| formula | space group | system | theory | remark | work function Φ [eV] |
|---|---|---|---|---|---|
| monoclinic Ta$_3$NbV | C2/m, No. 12 | (100) surface, 6.6 Å thick layer | DFT-LDA | - | 3.64 |
| rhombohedral Sb$_3$Se$_4$ | R-3m, No. 166 | ultrathin sheet, number of layers: 1 | rVV10 | doubtful | 4.68 |
| SrCuNiP2 | I-4m2 | (100) surface, 10.0 Å film | r2SCAN meta-GGA | - | 3.40 |
| rhombohedral PdNiCu$_2$ | R-3m, No. 166 | (10-10) surface, 5.2 Å thick layer | HSE06 hybrid DFT | doubtful | 4.44 |